Computed values

| Formula | Symmetry | Case | Theory | Remark | Result |
|---|---|---|---|---|---|
| tetragonal Pt4AgTe8 | I-4m2 | Se at the Te position (4-fold site), 1 out of 16 | LAK | doubtful: it includes the strain energy of another functional's geometry | ΔE_sub -0.02 eV |
| tetragonal Ba3LaTi4O12 | P4/mmm | neutral O monovacancy (site 1 of 3), 40-site supercell | HISS | - | D(E) averaged from about 0.4 eV below to about 0.4 eV above E_F 0.179 states/eV per atom |
| Pb2RuBiO6 | - | (001) film, about 8 Å thick (on the ordered crystal's own axes), with Sr for the outermost Pb | r2SCAN meta-GGA | - | maximum spin magnetic moment on a single atom 1.945 Bohr magnetons |
| rhombohedral CaPtAl2 (11-20) | R3m | 10.8 Å slab | r2SCAN meta-GGA | doubtful | D(E) averaged from about 0.2 eV below to about 0.2 eV above E_F 0.400 states/eV per atom |
| monoclinic Ba5Sb4 | P21/c | Bi at the Sb position (7-fold site), 1 out of 16 | DSH | - | calculated maximum gap around the Fermi energy 0.922 eV; calculated electronic gap between occupied and empty levels 0.922 eV |
| trigonal Ta3W3C2N4 | P3m1 | - | HSE06 hybrid DFT | - | E_f -0.72 eV per atom |
| tetragonal Ca4Ga2N (110) | I41/amd | 8.4 Å slab | HSE06 hybrid DFT | - | calculated band gap 0.00 eV |
| cubic IrCo2Ga | F-43m | Mn at the Co position (next to 4 Co and 4 Ir), 1 out of 16 | optPBE-vdW | doubtful | net spin magnetic moment per cell 26.45 Bohr magnetons |
| Ta5WC6 | C2/m | Ge substituting for C (next to 4 Ta and 2 W), 1 in 18 | r2SCAN meta-GGA | doubtful | ΔE_sub 3.79 eV |
| orthorhombic Hf6CuZn5 | Immm | - | SevenNet-0 (machine-learned potential) | - | B_0 121 GPa |
| tetragonal MgScIr4Ga2 | P4/mmm | neutral Ir on the Ga site (site 1 of 2), 32-site supercell | r2SCAN+SOC | - | D(E) averaged from about 0.4 eV below to about 0.4 eV above E_F 0.327 states/eV per atom |
| monoclinic LiPoO2Br | P21/m | - | PET-MAD-S 1.6 (machine-learned potential) | without LO-TO splitting | top zone-centre optical mode 753 cm-1 |